Simulation summary

1. InGaSeTe (P3m1): r²SCAN+D3(BJ)-ATM mean electron mass 0.17 m_e
2. Al3 As1 B2 P4 (Cm): r²SCAN+D3(BJ) (remark: doubtful) mean electron mass 0.37 m_e
3. Ag4 O12 P2 Ta1 V1 (Cm): r2SCAN mean electron mass 3.90 m_e
4. S3 Se1 W2 (Cm), two-dimensional (2D) nanosheet, 2 ML: r²SCAN+rVV10 mean electron mass 0.41 m_e